Compound & Space group & Case & Functional & Result \\
\hline
YIn2N3 & No. 164 & - & DFT-PBEsol & lattice constant a 3.369 Å; lattice constant c 8.010 Å; density 7.603 g/cm³; mean distance to the nearest neighbour 2.357 Å; mean distance from Y to its 6 nearest neighbours 2.367 Å \\
W3MoSi8 & No. 10 & neutral Si vacancy defect (Vac_Si) (site 3 of 4), supercell of 24 atoms & DFT-PBEsol & mean outward shift of the defect site's first shell of neighbours -0.027 Å; largest shift of a host atom 0.123 Å \\
(110) Ni3In2Bi2 surface & No. 12 & d_slab = 4.0 Å & DFT-PBE & density of states within about 0.2 eV of the Fermi level 0.701 states/eV per atom \\
Si3C5 & P3m1 & - & HSEsol & computed band gap 2.06 eV \\
TaNbO5 & Pmm2 & - & DFT-PBE & lattice constant a 3.847 Å; lattice constant b 7.378 Å; lattice constant c 6.244 Å \\
GeSi4C5 & No. 160 & Sb atom occupying a Si lattice site (Sb_Si) (site 2 of 4), 1/16 substitution & DFT-PBE & lattice constant a 3.152 Å; lattice constant c 38.64 Å; mean distance from the doped site to its 4 nearest neighbours 2.086 Å; change in volume per atom 2.320 % \\
γ-P3N5 & - & - & DFT-HSE06 & computed smallest direct gap 4.855 eV \\
Rh2Al9 & P21/c & (001) surface, 4.3 Å film & DFT (LDA) & density of states within about 0.2 eV of the Fermi level 0.517 states/eV per atom \\